Crystal	Case	Theory	Remark	Nuclear quadrupole interaction constant C_Q(¹¹⁵In) [MHz]	Quadrupolar asymmetry parameter ηQ
amorphous InGaZnO4 of low density (4.75 g/cm³)	In atom (bonded to 4 O; to 5 O without the defect; 2.43 Å from the defect) at an O vacancy (charge +2; the missing O was bonded to 1 In and 1 Ga; nearest metals In at 2.4 Å, Ga at 2.5 Å, In at 3.0 Å, Ga at 3.3 Å and Zn at 3.3 Å)	r2SCAN	such values missed their lab check, which had only other elements; a learned potential made the glass; includes a lasting rearrangement of the glass	623	0.23